Calculated properties

Compound; Space group; System; Functional; Remark; Result
Fe2CoNi; Pmmm; -; GGA-PBEsol; -; magnetic moment 1.87 μB per atom
NbW2MoS8; P3m1; neutral S vacancy (site 5 of 8), 36-atom cell; rev-vdW-DF2; -; density of states within about 0.4 eV of the Fermi energy 0.255 states/eV per atom
TaNb₂N₃; P6̄2m; neutral antisite Nb on the Ta sublattice (NbTa), calculated in a cell of 36 atoms; revTPSS; -; density of states within about 0.4 eV of the Fermi energy 0.095 states/eV per atom
InBi(101̄0); P6₃/mmc; 3.6 Å thick; PBE+D3(BJ); -; calculated bandgap 0.00 eV
LiAg(101̄0); P6₃/mmc; 10.2 Å thick; GGA-PBEsol; doubtful: it includes the strain energy of another functional's geometry; E_surf 0.80 J/m^2
B2 LuIr; Pm3̄m; -; DFT-LDA; doubtful: the average over energy may be far from the value at the Fermi level itself, and can even change the other way; density of states within about 0.4 eV of the Fermi energy 0.379 states/eV per atom
Na₃Ag₂F₅; Immm; -; GGA-PBE; -; mean atomic volume 14.3 A^3/atom
W2Se3Te; C2/m; sheet, 1 layer; r2SCAN+D3(BJ); -; "nearest-neighbor distance averaged over all atoms 2.562 angstrom; separation of the outermost nuclei along the surface normal 3.544 angstrom; length of lattice vector a 3.361 angstrom; unit cell dimension b 5.810 angstrom"
ordered GeS₀.₂₅Te₀.₇₅; Cm; neutral Ge interstitial (Geᵢ), calculated in a cell of 32 atoms; GGA-PBEsol; -; calculated energy gap between occupied and unoccupied states 0.000 eV
ordered HgAl₀.₅In₁.₅Se₄; C2; -; PET-OMAD-S (machine-learned potential); -; "Hill shear modulus 16.19 GPa; aggregate Young's modulus Y (VRH) 41.24 GPa; largest normal-mode wavenumber at the simulation cell's Brillouin-zone center 356.9 cm-1; mixing enthalpy with respect to I4̄ HgIn₂Se₄ and I4̄ HgAl₂Se₄ 2.276 meV atom⁻¹"
WMo₂S₆; Cm; ultrathin sheet, 3-layer slab; PBE+D3(BJ); doubtful; ionisation energy 5.14 eV
TiCoCuAl(110); P4mm; 7.9 Å thick; RPBE; -; density of states within about 0.2 eV of the Fermi energy 0.753 states/eV per atom
α-PbO; P4/nmm; sheet, 5 layers; DFT-LDA; -; ionisation energy 4.43 eV
TaNbWSe₄S₂; Cm; -; PBE+D3(BJ); -; mixing enthalpy with respect to Cm TaNbWS₆ and Cm TaNbWSe₆ -1.686 meV atom⁻¹
CrVO₄-III; -; -; DFT-LDA; -; magnetic moment 0.50 μB per atom
PdAu₂; -; slab cut parallel to the (001) plane, ~12 Å thick, outermost Au replaced by Li; GGA-PBE; -; "nearest-neighbor distance averaged over all atoms 2.656 angstrom; separation of the outermost nuclei along the surface normal 8.979 angstrom; separation between a replacement atom and the closest atom in the rest of the thin film 2.557 angstrom"
MgIn₃(100); I4/mmm; 9.2 Å thick; r2SCAN meta-GGA; -; density of states within about 0.2 eV of the Fermi energy 0.444 states/eV per atom
ordered Hg₀.₂₅Mg₀.₇₅S₀.₅Se₀.₅(112̄0); P3m1; 6.2 Å thick; r2SCAN+D3(BJ); -; calculated bandgap 2.47 eV
KHg₂(100); Imma; 7.6 Å thick; r2SCAN meta-GGA; -; E_surf 0.30 J/m^2
NbWSe2Te2; P-6m2; Br substituting for Se, 1 in 8; PBE+D3(BJ); -; density of states within about 0.4 eV of the Fermi energy 0.593 states/eV per atom
InGaO₃; R3c; neutral Ga monovacancy (VGa), 40-atom simulation cell, with respect to the elemental phases; GGA-PBEsol; -; formation enthalpy 9.19 eV
ZrAlC₂(110); P4/mmm; 9.1 Å thick; DFT-LDA; -; work function φ 4.48 eV
MoCrAl; I4mm; -; GGA-PBEsol; -; bulk modulus B0 197 GPa
WSeTe; R3m; ultrathin sheet, 1L nanosheet; PBE0@PBE; -; calculated bandgap 2.59 eV